With transition-state theory on rev-vdW-DF2//r2SCAN+rVV10, we obtain for the reaction Ru(dmbd)(CO)3 → Ru(dmbd)(CO)2* + CO (Ru(dmbd)(CO)3 = tricarbonyl(2,3-dimethylbutadiene)ruthenium) on β-Si3N4(0001) with Cl and NH coverages of 6.0 and 6.0 nm⁻² (1.50 nm² cell, gas at 10 Pa) (remark: this method missed its lab check on sticking probabilities) a log10 of the net rate per site in s⁻¹ at 150 °C, ignoring competing reactions of -15.9, a log10 of the net rate per site in s⁻¹ at 250 °C, ignoring competing reactions of -13.0, a log10 of the net rate per site in s⁻¹ at 350 °C, ignoring competing reactions of -10.9 and a log10 of the net rate per site in s⁻¹ at 450 °C, ignoring competing reactions of -9.4.
With transition-state theory on rev-vdW-DF2//r2SCAN+rVV10, we obtain for the reaction Ru(tmm)(CO)3 → Ru(tmm)(CO)2* + CO* (Ru(tmm)(CO)3 = tricarbonyl(trimethylenemethane)ruthenium) at a full inhibitor layer of butanethiol (bound by BuSH → C4H9S* + ½ H2; 5.9 per nm²) on bare Cu(100) (1.01 nm² cell, gas at 10 Pa) (remark: not checked against measurements; a higher saddle may lie on the way; a product has no bond to the surface, and might desorb; a surface atom is drawn up, over an unknown barrier; an unconfirmed saddle; with estimated vibrations) a lg(k_rev/s⁻¹), T = 250 °C of 7.4.
With r2SCAN+rVV10, we obtain for the reaction Hf(NMe2)4 → Hf(NMe2)3* + NMe2* (Hf(NMe2)4 = tetrakis(dimethylamido)hafnium) at a full inhibitor layer of aniline (bound by aniline + OH* → C6H6N* + H2O; 4.6 per nm²) on hydroxylated monoclinic HfO2(-111) slab with a terminal OH density of 2.3 nm⁻² and a bridging OH density of 2.3 nm⁻² (1.31 nm² cell) (remark: not checked against measurements; from a constrained structure, not a true saddle; the inhibitors move aside, over an unknown barrier) an E_TS − E(separated reactants) of 11.38 eV, an energy barrier with respect to the adsorbed state of 12.03 eV and a change in transition-state energy on inhibition, inhibited minus uninhibited, most favourable site on each surface of 13.67 eV.
Calculations on the reaction Ru(EtCp)2 → C14H17Ru* + H* (by C-H scission; Ru(EtCp)2 = bis(ethylcyclopentadienyl)ruthenium) at a full inhibitor layer of butanethiol (bound by BuSH → C4H9S* + ½ H2; 6.1 per nm²) on clean W(110) (1.48 nm² cell, gas at 10 Pa) with transition-state theory on rev-vdW-DF2//r2SCAN+rVV10 (remark: not checked against measurements; from a constrained structure, not a true saddle; the final products' energy is unknown; with estimated vibrations) yield a log10 of the net rate per site in s⁻¹ at 150 °C, ignoring competing reactions of -67.8, a log10 of the net rate per site in s⁻¹ at 250 °C, ignoring competing reactions of -55.2 and a log10 of the net rate per site in s⁻¹ at 350 °C, ignoring competing reactions of -46.6.
Calculations on MoCl5 adsorbed on a full inhibitor layer of (dimethylamino)trimethylsilane (bound by SiMe3(NMe2) → SiC5H14N* + ½ H2; 1.9 per nm²) on clean Ir(111) (1.59 nm² cell) with rev-vdW-DF2//r2SCAN+rVV10 (remark: not checked against measurements; it binds more strongly between the inhibitors; the adsorbed precursor is ionized, so this holds only at about one per cell) yield a molecular adsorption energy (negative if bound) of -1.34 eV.
Calculations on the reaction Ru(C5H5)(CO)2* + H2 → RuH(CO)2* + CpH on amorphous WO3 with 4.1 OH per nm² (a model of tungsten's native oxide), carrying the product of O-H* + RuCpEt(CO)2 → O-Ru(C5H5)(CO)2* + C2H6 (1.46 nm² cell) with optB88-vdW//r2SCAN+rVV10 (remark: not checked against measurements; one patch of a glass that a learned potential made; the precursor's own reaction is doubtful) yield an overall energy change of reaction from isolated reactants to isolated products of 1.18 eV.
With transition-state theory on rev-vdW-DF2//r2SCAN+rVV10, we obtain for the reaction Ru(tmm)(CO)3 → C7H5O3Ru* + H* (by C-H scission, and then H2O leaves to the gas; Ru(tmm)(CO)3 = tricarbonyl(trimethylenemethane)ruthenium) at a full inhibitor layer of 3-hexyne (bound by hexyne + H* → C6H11*; 2.8 per nm²) on native oxide of Co metal (wurtzite CoO(0001) model, 5.7 bridging OH groups per nm²) (1.40 nm² cell, gas at 10 Pa) (remark: not checked against measurements; this method nearly closes the oxide's gap; with estimated vibrations) an E_a,des of the gaseous product at 250 °C (Arrhenius) of 0.94 eV and a 250 °C desorption rate constant of the gaseous product, as log10(k/s⁻¹) of 7.7.
With transition-state theory on rev-vdW-DF2//r2SCAN+rVV10, we obtain for tetrakis(dimethylamido)hafnium adsorbed on a full inhibitor layer of butanethiol (bound by BuSH → C4H9S* + H*; 2.5 per nm²) on clean TiC(100) (1.21 nm² cell) (remark: not checked against measurements; with estimated vibrations) an Arrhenius parameter E_a of molecular desorption at 250 °C of 0.70 eV, a base-10 logarithm of the rate constant for desorption of the intact molecule in s⁻¹ at 150 °C of 10.7 and a base-10 logarithm of the rate constant for desorption of the intact molecule in s⁻¹ at 250 °C of 12.3.
Calculations on the reaction O-[C3H9Si]* + ZnEt2 → O-ZnEt* + [C3H9Si]Et (ZnEt2 = diethylzinc) at a full inhibitor layer of (dimethylamino)trimethylsilane (bound by SiMe3(NMe2) + H* → SiC3H9* + C2H7N; 2.7 per nm²), less one molecule per cell, on a-Al2O3 (7.2 OH/nm²) (1.11 nm² cell, gas at 10 Pa) with transition-state theory on r2SCAN+rVV10 (remark: not checked against measurements; one patch of a glass that a learned potential made; the slab has a lower form; with estimated vibrations) yield a log10 of the net rate per site in s⁻¹ at 150 °C, ignoring competing reactions of -16.0, a log10 of the net rate per site in s⁻¹ at 250 °C, ignoring competing reactions of -13.0 and a log10 of the net rate per site in s⁻¹ at 350 °C, ignoring competing reactions of -11.1.
Calculations on the reaction Ru(acac)3 → C15H20O6Ru* + H* (by C-H scission; Ru(acac)3 = tris(acetylacetonato)ruthenium) on clean Ru(0001) (1.57 nm² cell) with r2SCAN+rVV10 (remark: this method missed its lab check on barriers; crowded by its periodic images; the adsorbed molecule has a nearly broken bond) yield an energy barrier with respect to the adsorbed state of 1.27 eV.
With rev-vdW-DF2//r2SCAN+rVV10, we obtain for the reaction O-[C6H11]* + Hf(NMe2)4 → O-Hf(NMe2)3* + [C6H11]NMe2 (Hf(NMe2)4 = tetrakis(dimethylamido)hafnium) at a full inhibitor layer of 3-hexyne (bound by hexyne + H* → C6H11*; 2.7 per nm²), less one molecule per cell, on amorphous MoO3 with 4.1 OH/nm² (model of the native oxide on Mo) (1.46 nm² cell) (remark: not checked against measurements; one patch of a glass that a learned potential made) a ΔE_rxn (separated reactants → adsorbed products) of -1.45 eV and an overall energy change of reaction from isolated reactants to isolated products of -1.05 eV.
Calculations on tetrakis(tert-butoxo)hafnium adsorbed on 4H-SiC(0001):H (one Si–H bond per topmost Si) (1.56 nm² cell) with r2SCAN+rVV10 (remark: on the hexagonally stacked one of this polytype's two terraces) yield a nearest molecule-to-surface H-H distance of 2.51 Å and a Bader net charge of the adsorbate of -0.02 e.
With transition-state theory on ωB97M-V//r2SCAN+rVV10, we obtain for the reaction Si-H* + Ru(tmm)(CO)3 → Si-Ru(CO)3(tmm·H)* (Ru(tmm)(CO)3 = tricarbonyl(trimethylenemethane)ruthenium) on (2×1)-reconstructed Si(100) with each dimer capped by one NH2 and one H (NH2 groups all on the same side of the row) (1.18 nm² cell, gas at 10 Pa) (remark: r2SCAN+rVV10 missed its lab check on sticking probabilities; from a constrained structure, not a true saddle; the product can fall back, so it assumes a further step that takes 1 s; with estimated vibrations) a log10 of the net rate per site in s⁻¹ at 150 °C, ignoring competing reactions of -20.6, a log10 of the net rate per site in s⁻¹ at 250 °C, ignoring competing reactions of -17.0, a log10 of the net rate per site in s⁻¹ at 350 °C, ignoring competing reactions of -14.4 and a log10 of the net rate per site in s⁻¹ at 450 °C, ignoring competing reactions of -12.6.
With transition-state theory on r2SCAN+rVV10, we obtain for the reaction HfCl4 → HfCl3* + Cl* at a full inhibitor layer of butanethiol (bound by BuSH → C4H9S* + ½ H2; 6.5 per nm²), less one molecule per cell, on bare NiAl(110) (0.92 nm² cell, gas at 10 Pa) (remark: not checked against measurements; the product can fall back, so it assumes a further step that takes 1 s; the reference layer relaxed to a lower form; with estimated vibrations) a log10 of the net rate per site in s⁻¹ at 150 °C, ignoring competing reactions of -13.0, a log10 of the net rate per site in s⁻¹ at 250 °C, ignoring competing reactions of -10.7 and a log10 of the net rate per site in s⁻¹ at 350 °C, ignoring competing reactions of -10.4.
Calculations on Mo(CO)6 adsorbed on a full inhibitor layer of butylamine (bound by BuNH2 → C4H10N* + ½ H2; 5.6 per nm²), less one molecule per cell, on clean TiN(100) (1.78 nm² cell, gas at 10 Pa) with transition-state theory on rev-vdW-DF2//r2SCAN+rVV10 (remark: not checked against measurements; the adsorbed precursor has a lower state, perhaps behind a barrier; with estimated vibrations) yield a log10 θ_mol,eq (fractional, non-reactive) at 250 °C of -14.4.
With r2SCAN+rVV10, we obtain for tricarbonyl(trimethylenemethane)ruthenium adsorbed on a full inhibitor layer of butanethiol (bound by BuSH + OH* → C4H9S* + H2O; 5.8 per nm²), less one molecule per cell, on hydroxylated hexagonal La2O3(0001), with 10.0 OH per nm² (1.20 nm² cell) (remark: not checked against measurements; the slab has a lower form; the surface has many forms, and lower ones may exist) a molecular adsorption energy (negative if bound) of -0.63 eV.